{"formula": "Zr2Pt2GeSn", "sg": "R3m", "xc": "r²SCAN", "CBM effective mass [m_0]": 0.96}
{"formula": "Li2GeSe3", "sg": "Imm2, no. 44", "xc": "HSE06", "wavenumber of the lowest-lying optical phonon at the Brillouin zone centre (negative if imaginary) [cm^-1]": 53.12}
{"formula": "AgBO2", "sg": "C2/m, no. 12", "xc": "MACE-MPA-0 (machine-learned potential)", "GH [GPa]": 20.89, "Hill Young's modulus EH [GPa]": 55.49, "polycrystalline Poisson's ratio ν (Hill average)": 0.328, "vL (polycrystal) [km s⁻¹]": 4.179, "isotropic aggregate VS [km s⁻¹]": 2.113, "elastic Debye temperature θD [K]": 297.1}
{"formula": "Nb2MoPt", "sg": "P4/mmm, no. 123", "xc": "AM05", "D(E) averaged from about 0.2 eV below to about 0.2 eV above EF [states/eV per atom]": 0.914, "Fermi-surface average of vF [10⁵ m/s]": 3.868}